PBEsol run on Ge₂TiSiN₄O₂ in #1, carbon replacing nitrogen (site 2 of 4), 8.33% C finished: computed widest gap near the Fermi level = 1.506 eV, computed gap between filled and empty levels = 0.947 eV